DFT results

Calculations on the H_i–Ca_Al complex in α-alumina (space group #167) with r²SCAN yield a trap level E_t − E_v (+2/+1) of -0.28 eV, a trap level E_t − E_v (+1/0) of 0.12 eV and a trap level E_t − E_v (0/-2) of 5.11 eV.

With HSE, we obtain for S_F in rhombohedral Na3Ag3W2O6F6 (space group #148) (remark: further charges may be stable) a trap level E_t − E_v (0/-1) of 1.45 eV and a trap depth E_c − E_t (0/-1) of 2.57 eV.